Nb₃Sb/6H-SiC(0001) interface; r2SCAN meta-GGA; interfacial energy: 1.92 J m-2
cubic Cu₃Au(110)/tetragonal CsAuCl₃(112); r2SCAN+rVV10; shortest nearest-neighbour distance across the interface: 2.30 Å; interface dipole: -1.17 eV
orthorhombic Al₂TiO₅(010)/trigonal Te(101̄0) heterostructure; r2SCAN+rVV10 with HSE06 band edges; hole barrier from Al₂TiO₅ into Te: -4.16 eV; electron barrier from Te into Al₂TiO₅: 0.15 eV
Pm-3m ScAl3(100) on Ibam SiSe2(110); r2SCAN+rVV10 (remark: this method failed a lab check: work of separation); interfacial work of separation: 0.59 J m-2
Ir on ZnO(0001); r2SCAN meta-GGA; interfacial energy: 2.41 J m-2
orthorhombic YF₃(101)/trigonal ThCu₂P₂(0001); r2SCAN+rVV10; interfacial work of separation: 0.56 J m-2; shortest nearest-neighbour distance across the interface: 2.07 Å; interface dipole: -0.29 eV
cubic ScAs(100)/fcc Ni(100); r2SCAN+rVV10; interfacial work of separation: 2.79 J m-2; shortest nearest-neighbour distance across the interface: 2.37 Å; contact potential difference: -0.71 eV
cubic CdTe(100)/tetragonal InGaSb₂(001) [zincblende (100)] heterostructure, coincidence cell 4; r2SCAN+rVV10 with HSE06 band edges (remark: not checked against measurements); hole barrier from CdTe into InGaSb₂: -0.62 eV; electron barrier from InGaSb₂ into CdTe: 0.55 eV
tetragonal CuAlS₂(110)/tetragonal CuGaS₂(110); r2SCAN+rVV10; interfacial work of separation: 1.49 J m-2; smallest atom-to-atom distance between the two slabs: 2.26 Å; interface dipole: 0.09 eV
β-In0.25Al0.75GaO3/β-Ga1.75In0.25O3 interface (substrate: β-In0.25Al0.75GaO3(010)); a dielectric-dependent hybrid with spin–orbit coupling (remark: this method failed a lab check: barrier for holes); hole barrier from β-In0.25Al0.75GaO3 into β-Ga1.75In0.25O3: 0.030 eV
3C-Ag(111)/tetragonal YPO₄(110) contact; r2SCAN+rVV10 with HSE06 band edges (remark: this method failed a lab check: a barrier's change between two metals on one substrate); n-type Schottky barrier height: 3.27 eV; p-type Schottky barrier height: 4.60 eV
AlB2-type ThNi₂(101̄0)/tetragonal SnO₂(100); r2SCAN+rVV10 (remark: this method failed a lab check: work of separation); interfacial work of separation: 3.97 J m-2
Pmn21 WTe2(001) on I4/mmm PbF4(001); r2SCAN+rVV10; shortest nearest-neighbour distance across the interface: 2.78 Å; interface dipole: -3.72 eV
C2/m Sr2Ru3O10(100) on Cmc21 SrBi2Ta2O9(110); r2SCAN+rVV10 (remark: this method failed a lab check: work of separation); interfacial work of separation: 1.14 J m-2
cubic GaP(110)/B3 AlSb(110); r2SCAN+rVV10; interfacial work of separation: 0.86 J m-2; shortest nearest-neighbour distance across the interface: 2.39 Å; interface dipole: 0.12 eV
monolayer MoSi₂N₄ in contact with Ag(111); r2SCAN+rVV10; work of separation without relaxation: 0.460 J m-2; vertical separation dz at the interface: 3.04 Å; contact work function: 4.562 eV; change in E_vac after adding the 2D layer: -0.985 eV
tetragonal CuAlSe₂(101)/tetragonal AgGaS₂(101) heterostructure, coincidence cell 3; HSE06 hybrid DFT (remark: this method missed its lab check); hole barrier from CuAlSe₂ into AgGaS₂: 0.45 eV; electron barrier from AgGaS₂ into CuAlSe₂: 0.48 eV
anosovite-type Ta₃N₅(001)/monoclinic As₂Te₃(100); r2SCAN+rVV10; interfacial work of separation: 0.66 J m-2; shortest nearest-neighbour distance across the interface: 3.05 Å; interface dipole: -0.02 eV
CoOs on amorphous Al2O3; r2SCAN meta-GGA (remark: a learned potential made the glass; this method failed a lab check: effective work function on HfO₂); effective work function: 4.632 eV
Nb(110) on HfN(001) (rock salt structure); r2SCAN+rVV10; interfacial work of separation: 3.18 J m-2; work of adhesion (lesser of the work of separation and twice the metal surface energy): 3.18 J m-2; equilibrium wetting angle θeq: 74 deg; film–substrate separation: 2.23 Å
amorphous Hf0.6Mg0.4O1.6 on 4H-SiC; dielectric-dependent PBE0 (remark: a learned potential made the glass); calculated gate dielectric bandgap: 6.239 eV
Ia-3 La2O3(110) on Fm-3m Ir(100); r2SCAN+rVV10 (remark: this method missed its lab check); film k-value (static, out-of-plane): 16.7
cubic CoSi₂(110)/hexagonal MgB₂(101̄1); r2SCAN+rVV10; interfacial work of separation: 2.86 J m-2; shortest nearest-neighbour distance across the interface: 2.11 Å; contact potential difference: 1.38 eV
Cd0.1875Mg0.8125S0.8125Se0.1875/Al0.6875Ga0.3125As0.875P0.125 on Ge(110); HSE06 with spin–orbit coupling; hole barrier from Cd₀.₁₈₇₅Mg₀.₈₁₂₅S₀.₈₁₂₅Se₀.₁₈₇₅ into Al₀.₆₈₇₅Ga₀.₃₁₂₅As₀.₈₇₅P₀.₁₂₅: -1.801 eV; calculated Eg(Cd₀.₁₈₇₅Mg₀.₈₁₂₅S₀.₈₁₂₅Se₀.₁₈₇₅): 3.633 eV; calculated Eg(Al₀.₆₈₇₅Ga₀.₃₁₂₅As₀.₈₇₅P₀.₁₂₅): 1.974 eV